GGA-PBEsol gives Hg1 S4 Se4 Zn7 (Pm, No. 6) (+1% isotropic strain within the (001) plane) an electron effective mass of 0.11 m0.
GGA-PBEsol predicts that an ultrathin sheet of Sb2 Se1 Te2 (+1.5% uniaxial strain along the shortest lattice vector, other dimensions fixed) has an electron effective mass of 0.10 m0.